DFT results

Ca2Pt3ZnSi4 (P-4m2), neutral Si interstitial, 40-atom cell, from the pure elements by r2SCAN+SOC (remark: doubtful: it includes the strain energy of another functional's geometry) => formation enthalpy 2.7 eV
Ga4P2AsSb (Pm, monoclinic), neutral Ga vacancy (VGa) (next to 2 As, 1 P and 1 Sb), 32-atom simulation cell, with respect to the elemental phases by PET-OMAD-S+D3(BJ) (machine-learned potential) => formation enthalpy 2.1 eV